Crystal	Space group	System	Functional	Result
Sc3PN	Cmcm	(001) surface, ending in ScP over Sc and, on the other side, ending in Sc over N	DFT (r2SCAN)	surface energy averaged over both terminations 1.53 J m-2; mean surface stress (fxx + fyy)/2 (tension positive) 1.2 N/m
SrV₆O₁₁	P6₃/mmc	(101̄1)-oriented surface, half a plane of O termination above V and, on the other side, half a plane of O termination above V and VO₄	DFT (r2SCAN)	surface energy averaged over both terminations 1.35 J m-2; mean surface stress (fxx + fyy)/2 (tension positive) -0.2 N/m
AgHg₂GaSe₄	I4̄2m	(110)-oriented surface, AgGaSe₂ termination above Se and, on the other side, Se termination above 2 Hg	r2SCAN+rVV10	surface energy averaged over both terminations 0.39 J m-2; mean surface stress (fxx + fyy)/2 (tension positive) 0.5 N/m
MnV₅O₁₂	C2	(110)-oriented surface, O termination above V and, on the other side, O termination above MnO	DFT (r2SCAN)	surface energy averaged over both terminations 0.54 J m-2; mean surface stress (fxx + fyy)/2 (tension positive) 1.2 N/m
LaMg₂Ni₉	R3̄m	(101̄1)-oriented surface, La termination above Ni and, on the other side, Ni termination above Mg	DFT (r2SCAN)	surface energy averaged over both terminations 1.76 J m-2; mean surface stress (fxx + fyy)/2 (tension positive) 1.8 N/m
SrCu₂Ga₅	Immm	(011)-oriented surface, Sr termination above Ga and, on the other side, Ga termination above Cu	DFT (r2SCAN)	surface energy averaged over both terminations 1.06 J m-2; mean surface stress (fxx + fyy)/2 (tension positive) 0.7 N/m
HgGa4P4Se	R3m	(0001) surface, ending in half a plane of Hg over P and, on the other side, ending in half a plane of Hg over Se	DFT (r2SCAN)	surface energy averaged over both terminations 0.76 J m-2; mean surface stress (fxx + fyy)/2 (tension positive) 0.9 N/m
BaCa14Mg	Amm2	(011) surface, ending in 4 Ca over Ca3Mg and, on the other side, ending in BaCa3 over 4 Ca	DFT (r2SCAN)	surface energy averaged over both terminations 0.48 J m-2; mean surface stress (fxx + fyy)/2 (tension positive) 0.1 N/m
tetragonal double perovskite Sr₂CdWO₆	-	(001)-oriented surface, O termination above 2 Sr and, on the other side, CdWO₄ termination above O	DFT (r2SCAN)	surface energy averaged over both terminations 1.17 J m-2; ESS − EV (filled surface states) 0.56 eV; mean surface stress (fxx + fyy)/2 (tension positive) 1.3 N/m
ZrFe₄Si₂	Pnnm	(100)-oriented surface, Zr termination above Fe and, on the other side, Fe termination above Fe and Si	DFT (r2SCAN)	surface energy averaged over both terminations 2.31 J m-2; mean surface stress (fxx + fyy)/2 (tension positive) 1.4 N/m
Ti₂NbSi₆	C222	(010)-oriented surface, Nb termination above 2 Si and, on the other side, 2 Si termination above Si	DFT (r2SCAN)	surface energy averaged over both terminations 2.16 J m-2; mean surface stress (fxx + fyy)/2 (tension positive) 0.7 N/m
GdIn₃	Pm3̄m	(100)-oriented surface, 2 In termination above GdIn and, on the other side, GdIn termination above 2 In	DFT (r2SCAN)	surface energy averaged over both terminations 0.87 J m-2; mean surface stress (fxx + fyy)/2 (tension positive) 1.6 N/m